DFT results

We ran HSE06 on r²SCAN geometries on InGaZnO4 (R3m) with W on 11.1% of the Ga sites (1.4×10²¹ cm⁻³) (crystal with Ga and Zn in separate layers, periodic array of neutral dopants, at the undoped r2SCAN lattice, site symmetry m, no spin-orbit coupling) (remark: not checked against measurements; another form is close in energy, and other methods may prefer it; unreliable, as the coarse k-mesh may polarize the carriers falsely) and found that its exchange splitting of the valence band maximum (minority minus majority spin) is 0.021 eV and its spin splitting at the bottom of the conduction band (E_minority − E_majority) is 0.033 eV.